Measurements on unstrained BaS (NaCl type, Fm-3m) find a smallest direct gap of 3.94 eV (single crystal, 2 K, direct gap at X point). rock salt barium monosulfide (Fm-3m, cubic) (biaxially strained by +2.4% in the (111) plane, cell otherwise fixed) was studied in mBEEF, where its computed smallest direct gap equals 3.146 eV.

Within GGA-PBEsol, NbB2 (P63/mmc) (on the lattice of WB2) is found to have a density of states within about 0.4 eV of the Fermi level of 0.124 states/eV per atom, an elastic constant C13 of 237.3 GPa, an elastic constant C33 of 790.3 GPa and an elastic constant C44 of 295.0 GPa.